First-principles data

| compound | symmetry | case | method | remark | γ_surf [J m-2] |
|---|---|---|---|---|---|
| AlWO4 | C2/m | (20-1) surface | r2SCAN+U | - | 0.98 |
| CaTe (calcium telluride) | P63/mmc, No. 194 | (20-21) surface | r2SCAN+rVV10 | - | 0.70 |
| (301)-oriented TaCsN2 surface | I-42d, No. 122 | - | DFT (r2SCAN) | may be polar | 1.55 |
| (111)-oriented Al3SbTe3 surface | Cm, No. 8 | - | r2SCAN+rVV10 | - | 0.60 |